r2SCAN meta-GGA gives ordered Sc₀.₅In₀.₅N in Pmn2₁ (2 + 2 superlattice) an average volume per atom of 15 Å^3/atom.